Computed values

* CaYS2 in P4/mmm: LDA (remark: doubtful: it includes the strain energy of another functional's geometry) heat of formation -2.3 eV atom⁻¹
* Hf2NbSb in P4/mmm: LDA (remark: doubtful: it includes the strain energy of another functional's geometry) heat of formation -0.4 eV atom⁻¹
* MgZn6O7 in R3m: TM (remark: doubtful: it includes the strain energy of another functional's geometry) heat of formation -1.6 eV atom⁻¹
* Ru11Rh3 in No. 156: MACE-MPA-0 (machine-learned potential) heat of formation 0.0 eV atom⁻¹
* SrMg2Rh in No. 160: r²SCAN-L (remark: doubtful: it includes the strain energy of another functional's geometry) heat of formation -0.3 eV atom⁻¹
* MgNbCo2 in No. 123: mBEEF (remark: doubtful: it includes the strain energy of another functional's geometry) heat of formation -0.1 eV atom⁻¹
* Ag4Hg2SiGeS6Te2 in No. 6: OFR2 (remark: doubtful: it includes the strain energy of another functional's geometry) heat of formation -0.3 eV atom⁻¹
* Co6PdPtNi in No. 8: PET-OMat-S (machine-learned potential) heat of formation 0.0 eV atom⁻¹
* Cs2HOCl in No. 11: HSE06 heat of formation -1.6 eV atom⁻¹
* TiNbAu8 in P4/m: SevenNet-l3i5 (machine-learned potential) heat of formation -0.2 eV atom⁻¹
* ScInSnF6 in No. 143: vdW-DF-C09 heat of formation -3.0 eV atom⁻¹
* ZrTiSe2Te2 in P2/m, sheet, 1 layer: r²SCAN+D3(BJ) heat of formation -1.1 eV atom⁻¹
* Cs2As3 in No. 69: vdW-DF3-opt1 heat of formation -0.5 eV atom⁻¹
* Ca4PtAu in No. 15: SevenNet-0 (machine-learned potential) heat of formation -0.7 eV atom⁻¹
* VNi6Ge6 in P6/mmm: r²SCAN+rVV10 (remark: doubtful: it includes the strain energy of another functional's geometry) heat of formation -0.2 eV atom⁻¹
* Ba4Rh2AuZn in No. 187: HSE06 (remark: doubtful: it includes the strain energy of another functional's geometry) heat of formation -0.4 eV atom⁻¹
* ZnN6 in No. 5: LAK (remark: doubtful: it includes the strain energy of another functional's geometry) heat of formation 0.3 eV atom⁻¹ [expt.: ZnN6 (phase not stated): formation enthalpy = 52 kcal/mol (298.15 K)]
* CsRbFeH4 in No. 119: LDA (remark: doubtful: it includes the strain energy of another functional's geometry) heat of formation 0.0 eV atom⁻¹
* CsClF6 in No. 166: PBEsol+D3 (remark: doubtful: it includes the strain energy of another functional's geometry) heat of formation -1.5 eV atom⁻¹
* InGa2B2N5 in No. 1: PET-OMat-S (machine-learned potential) heat of formation -0.4 eV atom⁻¹
* B2NP in No. 160: HSE06 (remark: doubtful: it includes the strain energy of another functional's geometry) heat of formation -0.4 eV atom⁻¹
* In4Ga in No. 2: PBEsol heat of formation 0.0 eV atom⁻¹
* MoW3Os2Te8 in No. 1: PET-OMAD-S (machine-learned potential) heat of formation -0.1 eV atom⁻¹
* Sc2HfZn6 in P6/mmm: PET-OMAD-S (machine-learned potential) heat of formation -0.3 eV atom⁻¹
* Sc2AlN in No. 194: MS-PBEl heat of formation -1.1 eV atom⁻¹
* Pt5Cu2Ga in No. 55: HSE06 (remark: doubtful: it includes the strain energy of another functional's geometry) heat of formation -0.4 eV atom⁻¹
* Ti2V6C4AsP3 in Cm: PET-OMat-S (machine-learned potential) heat of formation -0.8 eV atom⁻¹
* YZnAsO in No. 166: SevenNet-0 (machine-learned potential) heat of formation -1.8 eV atom⁻¹
* Ba2AuN in No. 166: HSE06 heat of formation -0.5 eV atom⁻¹
* VIr2Te6 in No. 12: PBEsol heat of formation -0.3 eV atom⁻¹
* HfTaN in No. 129: r²SCAN+D3(BJ)+SOC (remark: doubtful: it includes the strain energy of another functional's geometry) heat of formation -1.3 eV atom⁻¹
* Sc2CuAgO4 in C2/m: PBEsol heat of formation -2.4 eV atom⁻¹